Computed values

1. ordered Hf0.5Zr0.5O2 (space group Cmmm), manganese in an interstitial position: DD-RSH-CAM (remark: a lower state may be missing; a charge may not be stable; this method missed its lab check) minimum stable charge q_min -3 e
2. zinc blende GaP (space group F-43m), fluorine-on-phosphorus substitution: HSE (remark: a charge may not be stable; a further charge may be stable) minimum stable charge q_min -2 e
3. Ge4Se3S (space group P-1), interstitial Mg, an ordered alloy: HSE (remark: a further charge may be stable; a lower state may be missing; the guest may have taken a host atom's site; this method missed its lab check) minimum stable charge q_min 0.00 e
4. 2H-MoSe2, erbium-on-molybdenum substitution: r2SCAN+rVV10 with HSE06 band edges (remark: a charge may not be stable; this method missed its lab check) minimum stable charge q_min -3 e
5. Y3Al5O12 garnet, cerium-on-yttrium substitution: r2SCAN with HSE06 band edges (remark: a further charge may be stable; the carriers may be the host's own; a charge may not be stable; not checked against measurements) minimum stable charge q_min -1 e
6. galena (PbS), germanium-on-sulfur substitution: HSE (remark: a lower state may be missing; a further charge may be stable; this method missed its lab check) minimum stable charge q_min -2 e
7. zircon (ZrSiO4), nitrogen-on-oxygen substitution: DD-RSH-CAM (remark: a further charge may be stable; this method missed its lab check) minimum stable charge q_min -1 e
8. monoclinic ordered Sc0.125Al0.875N (space group Cm), gold in an interstitial position, alloy with ordered site occupancies: DD-RSH-CAM (remark: a lower state may be missing; a charge may not be stable; a further charge may be stable; this method missed its lab check) minimum stable charge q_min -3 e